Computed values

| Crystal | Space group | System | Functional | Remark | Hole mass (harmonic mean over directions) [m_e] |
|---|---|---|---|---|---|
| Ga2SiS | I-42d | - | HISS | doubtful | 0.715 |
| hafnium disulfide | R-3m | isolated sheet, 1 layer | r2SCAN+D3(BJ) | - | 0.267 |
| ordered AuBr0.5I0.5 | P42cm | isolated sheet, 1 layer | r2SCAN+D3(BJ) | - | 0.438 |
| PbGeO4 | Pnc2 | - | SCAN | doubtful | 2.284 |
| Tl2InN3O6 | C2 | - | HSE06 | - | 1.923 |
| CsInVCl6 (cesium indium vanadium chloride) | P312 | - | LDA | not the ground state; doubtful | 7.722 |
| Ga5PAs3Sb | Cm | - | SG4 | doubtful: the gap is so narrow that the bands may be inverted | 0.061 |
| TlCdAsBr6 | P312 | - | r2SCAN-L | - | 1.560 |